First-principles data

We ran DFT-LDA on orthorhombic PtSi (Pnma) and found that its density of states within about 0.2 eV of the Fermi level is 0.236 states/eV per atom.

When HfWO5 (I4mm, tetragonal) is calculated with HSE06@PBE, the computed band gap is 3.30 eV.